Calculated properties

SevenNet-l3i5+D3(BJ) (machine-learned potential) gives the neutral Li interstitial in baddeleyite (ZrO2) (zirconium-rich, 24 atoms/cell) an energy of formation of 0.2 eV.
r²SCAN predicts that a neutral Nb vacancy (site 1 of 2) in TaNb4N5 [P-6m2] (40-atom cell, from the pure elements) has an energy of formation of 4.0 eV.
GGA-PBE predicts that neutral antisite Br on the Cl sublattice (1-fold site) in Cs2Ge2Cl3Br3 [Cm, no. 8] (30-atom supercell, elemental reference states) (remark: doubtful: it includes the strain energy of another functional's geometry) has an energy of formation of 0.4 eV.
r²SCAN predicts that a neutral S vacancy (site 3 of 6) in TaWMoS6 [Cm, no. 8] (27-atom supercell, elemental reference states) (remark: doubtful: it includes the strain energy of another functional's geometry) has an energy of formation of 3.1 eV.
PET-OMat-S (machine-learned potential) predicts that neutral antisite Ti on the Cr sublattice in CrTiZrN3 [P3m1, no. 156] (24-atom supercell, elemental reference states) has an energy of formation of -2.4 eV.
GGA-PBE predicts that a neutral O vacancy (next to 2 Ti) in Pb3Ti2SnO9 [Cmm2] (30-atom cell, from the pure elements) has an energy of formation of 4.7 eV.
GGA-PBE gives neutral antisite Ta on the Li sublattice in NaLiTa2O6 [R3, no. 146] (40-atom supercell, elemental reference states) an energy of formation of 4.1 eV.
r²SCAN gives a neutral Te vacancy (site 2 of 3) in a sheet of ordered Sb2Se0.5Te2.5 (20-atom supercell, elemental reference states) (remark: doubtful: it includes the strain energy of another functional's geometry) an energy of formation of 1.4 eV.